Task: estimate the r²SCAN result for Zn₂PtRh in Fm3̄m, no. 225.
Answer: N(EF) with SOC 0.30 per eV per atom and cohesive energy with SOC 3.90 eV/atom